Calculated properties

When HgF in I4/mmm is calculated with r²SCAN, the calculated smallest direct gap is 2.888 eV. When AuAg2Ti in I4/mmm, No. 139 is calculated with HSE06 (remark: doubtful: it relaxed to a cell whose proportions differ from the given one's by over 8%), the density of states within about 0.2 eV of the Fermi level is 0.400 states/eV per atom, the spin polarisation near the Fermi level is 12.76 % and the largest spin moment on one atom is 1.422 μB. When Ag3BiTe4 in I-42m is calculated with PBEsol, the lowest optical phonon at the zone centre (negative if imaginary) is 30.37 cm⁻¹. We ran LDA on CdPb2SSe2 in Imm2, No. 44 and found that its calculated smallest direct gap is 0.917 eV. We ran HSE06 on monoclinic Sc2O3 (+0.75% uniaxial strain along [001]) and found that its calculated smallest direct gap is 5.514 eV. Experiment gives unstrained Sc2O3 (Ia-3) a band gap of 5.7 eV. We ran PBEsol on In2ScYN4 in P4/mmm, No. 123 (+1.2% biaxial strain in the (001) plane) and found that its volume is 12.9 Å³ per atom. When MoV2O8 in Cmm2, No. 35 is calculated with vdW-DF-cx, the calculated band gap is 0.94 eV. We ran r²SCAN on Pt3Ti2ZrSi3 in P3m1, No. 156 (+1% biaxial strain in the (0001) plane) and found that its strain normal to the (0001) plane is -0.764 %.